DFT results

Mo3Si (Pm-3n), F trapped at a vacancy of Si by PBEsol on rescaled r²SCAN geometries (remark: not checked against measurements) → log10 of the vacancies per host atom needed to trap half of the F (100 °C) -44.2, log10 of the vacancies per host atom needed to trap half of the F (400 °C) -24.9, log10 of the vacancies per host atom needed to trap half of the F (800 °C) -15.9
HfN (hafnium nitride) (Fm-3m), fluorine trapped by the hafnium vacancy by r²SCAN+rVV10 on rescaled r²SCAN geometries (remark: not checked against measurements) → log10 of the vacancies per host atom needed to trap half of the F (100 °C) -22.5, log10 of the vacancies per host atom needed to trap half of the F (400 °C) -13.0, log10 of the vacancies per host atom needed to trap half of the F (800 °C) -8.6